## bare, unpassivated (110) RuAl, surface Ru atom (bonded to 6 Al and 4 Ru, and to I of the adsorbate; level with the adsorbate-free surface's top heavy atom; one of 6 alike) beside reacted TiI4 (split into I3Ti (on Al and Ru) and I (on Al and Ru)), surface coverage 1.00 nm⁻²
RPBE ΔSCF on r2SCAN+rVV10 geometries results
remark: its lab check passed, but had no case like this; other products may be lower
Ru 3d5/2 core-level shift with respect to the substrate line: -0.12 eV